Calculated properties

Ca4Hf3TiO12 (space group R-3) | r²SCAN | theoretical bandgap energy: 4.34 eV
ZrTeO5 (space group C2/c) | r²SCAN | formation energy from the elements: -2.17 eV/atom
Na₂RuRhGa₄ (space group P4/mmm), face: (0 0 1) | PBEsol, with faces that a learned potential relaxed and DFT didn't | nanoparticle formation energy ΔEf at a size of 5 nm, using slab models relaxed only with a machine-learned interatomic potential: -0.118 eV/atom
Zn₄GeTe₅ (space group P3m1) | a fit to the RPA's screening (on r2SCAN's bands) | inverse range of the dielectric screening: 1.16 Å⁻¹
Cu₄Zn (space group I4/mmm) | optB86b-vdW | volume: 12.1 A^3/atom
Li₂CaBr₄ (space group C2/m) | r²SCAN | volume: 26.7 A^3/atom
Nb₂Se₉ (space group P-1), (10-1) slab | r2SCAN+rVV10 | surface energy: 0.17 J/m²
Sc5Si6 (space group Cmmm) | r²SCAN | shear elastic modulus: 69 GPa | Young's modulus (Y): 170 GPa
KAlHfSiN₄ (space group P2₁/m) | r2SCAN+rVV10 | theoretical bandgap energy: 1.92 eV
KSc₅Ir₄Ag₂ (space group P4/mmm), (001) slab | r²SCAN | work function: 2.49 eV
Cu₃ScO₆ (space group Cmmm), (021) slab | r2SCAN+U+rVV10 | E_vac − E_VBM: 6.42 eV
KGaZrSe₄ (space group C2/m) | HSE06 | theoretical bandgap energy: 1.72 eV